* monoclinic BaRhPdBi2 (P2_1/m): DFT (LDA) DOS near EF (about ±0.2 eV) 0.617 states/eV per atom
* cubic CaMgYZn(110) (F-43m), 5.2 Å film: AM05 DOS near EF (about ±0.2 eV) 0.656 states/eV per atom
* Nb2Co3Sn, (10-10) film, about 9 Å thick (on the ordered crystal's own axes): HSE03+SOC DOS near EF (about ±0.2 eV) 0.667 states/eV per atom
* tetragonal RuPt4Pd(110) (P4/mmm), 7.7 Å film: optB88-vdW DOS near EF (about ±0.2 eV) 1.444 states/eV per atom
* Ti4Fe2As3, (010) film, about 11 Å thick ({10-10} on the underlying hexagonal axes), with Nb for the outermost Ti: DFT-PBEsol DOS near EF (about ±0.2 eV) 0.816 states/eV per atom, spin polarisation of the electronic states near the Fermi level -34.56 %, largest atomic spin magnetic moment 2.328 μB
* NiAs-type IrSb(11-20), 8.0 Å film: DFT (r2SCAN) (remark: doubtful) DOS near EF (about ±0.2 eV) 0.528 states/eV per atom
* rhombohedral ScHfP2(11-20) (R-3m), 12.9 Å film: optB86b-vdW DOS near EF (about ±0.2 eV) 0.458 states/eV per atom
* orthorhombic AgCu5(100) (Cmmm), 10.9 Å film: DFT (LDA) DOS near EF (about ±0.2 eV) 0.301 states/eV per atom
* ScAgSn (P63mc), (10-10) surface, 3.9 Å film: hybrid DFT (HSE06) DOS near EF (about ±0.2 eV) 0.601 states/eV per atom
* Sc3GeS2, (001) film, about 11 Å thick ({110} on the underlying cubic axes), with Al for the outermost Sc: DFT-PBEsol DOS near EF (about ±0.2 eV) 0.423 states/eV per atom
* tetragonal RhAg8(110) (I4/mmm), 12.0 Å film: LDA (VWN) DOS near EF (about ±0.2 eV) 0.413 states/eV per atom
* tetragonal Y4RuCu3(110) (P4/mmm), 12.0 Å film: DFT-PBEsol DOS near EF (about ±0.2 eV) 0.859 states/eV per atom
* orthorhombic Pd3Ag4(100) (Immm), 5.6 Å film: HSEsol (remark: doubtful) DOS near EF (about ±0.2 eV) 0.218 states/eV per atom
* Zr5Ru (C2/m), (100) surface, 20.5 Å film: hybrid DFT (HSE06) DOS near EF (about ±0.2 eV) 0.969 states/eV per atom
* ScRhCuSi2 (I-4m2), (100) surface, 7.7 Å film: SOGGA DOS near EF (about ±0.2 eV) 0.585 states/eV per atom
* MgAg3, (0001) film, about 7 Å thick: DFT (r2SCAN) DOS near EF (about ±0.2 eV) 0.307 states/eV per atom
* tetragonal FeNiZn2(110) (P4/mmm), 7.4 Å film: hybrid DFT (HSE06) DOS near EF (about ±0.2 eV) 0.309 states/eV per atom, spin polarisation of the electronic states near the Fermi level -13.56 %, largest atomic spin magnetic moment 3.128 μB
* monoclinic Ag2Al(010) (P2_1/m), 6.0 Å film: DFT (LDA) DOS near EF (about ±0.2 eV) 0.324 states/eV per atom
* VMo3 (Fm-3m): DFT (r2SCAN) DOS near EF (about ±0.2 eV) 0.512 states/eV per atom, average electron speed at the Fermi level 6.643 10⁵ m/s
* orthorhombic Cs2PdAuO4(010) (Amm2), 10.4 Å film: DFT-PBEsol DOS near EF (about ±0.2 eV) 0.728 states/eV per atom
* hexagonal CaCuAs(11-20) (P-6m2), 6.1 Å film: mBEEF DOS near EF (about ±0.2 eV) 0.113 states/eV per atom
* Eu2PI (R-3m), (11-20) surface, 6.4 Å film: DFT (r2SCAN) DOS near EF (about ±0.2 eV) 1.074 states/eV per atom, spin polarisation of the electronic states near the Fermi level 100 %, largest atomic spin magnetic moment 6.922 μB
* Mo2C (Pnnm): r2SCAN+D3(BJ)-ATM DOS near EF (about ±0.2 eV) 0.541 states/eV per atom
* tetragonal TaRuCu2(100) (I4/mmm), 9.1 Å film: r2SCAN+SOC DOS near EF (about ±0.2 eV) 0.545 states/eV per atom
* FeCo2 (C2/m), (001) surface, 15.8 Å film: HISS DOS near EF (about ±0.2 eV) 0.222 states/eV per atom, spin polarisation of the electronic states near the Fermi level -1.15 %, largest atomic spin magnetic moment 3.246 μB
* tetragonal TaMo(100) (P4/nmm), 4.8 Å film: vdW-DF3-opt1 (remark: doubtful) DOS near EF (about ±0.2 eV) 1.203 states/eV per atom
* rhombohedral MgHf2Pt4Zn(10-10) (R-3m), 3.9 Å film: DFT (r2SCAN) DOS near EF (about ±0.2 eV) 0.439 states/eV per atom
* GdCuGe (P63/mmc): PBEsol+SOC DOS near EF (about ±0.2 eV) 0.281 states/eV per atom, largest atomic spin magnetic moment 6.758 μB, max. abs. orbital moment on a single atom 0.046 μB
* tetragonal Ta3Pt4(110) (I4/mmm), 11.9 Å film: hybrid DFT (HSE06) DOS near EF (about ±0.2 eV) 0.390 states/eV per atom
* monoclinic Ti6C3O2(110) (C2/m), 8.7 Å film: DFT (r2SCAN) DOS near EF (about ±0.2 eV) 0.506 states/eV per atom
* orthorhombic Co2Pt2Cu(010) (Imm2), 5.4 Å film: hybrid DFT (HSE06) DOS near EF (about ±0.2 eV) 0.296 states/eV per atom, spin polarisation of the electronic states near the Fermi level 1.11 %, largest atomic spin magnetic moment 2.380 μB
* SnSi8C (R3m), (11-20) surface, 5.6 Å film: DFT (LDA) DOS near EF (about ±0.2 eV) 0.121 states/eV per atom